Computed values

Q: What does PBEsol give for tetragonal LaPd2Sb2 (P4/nmm) (-0.5% (100) biaxial strain)?
A: The D(E) averaged from about 0.2 eV below to about 0.2 eV above EF is 0.357 states/eV per atom, the energy relative to the unstrained structure is 0.309 meV atom⁻¹ and the half-trace of the in-plane stress tensor (compression negative) is -0.579 GPa.